Q: What does LAK with a full core hole on r2SCAN geometries give for an O atom (neighbours Ga at 1.84 Å (which has 5 O), Ga at 1.87 Å (5 O), In at 2.09 Å (4 O)) in InGaZnO4 (amorphous, low density, 4.75 g/cm³) (quenched, defect-free, sample ID 7, 1 eV broadening applied, energy calibrant: measured ZnO peak) (remark: not checked against measurements; a learned potential made the glass)?
A: The σ_peak (O K-edge absorption, 1st of 3 peaks) is 1.11 Mb, the oxygen K-edge photoabsorption cross section at peak 2 of 3 is 0.72 Mb and the oxygen K-edge X-ray absorption cross section at peak 3 of 3 is 0.55 Mb.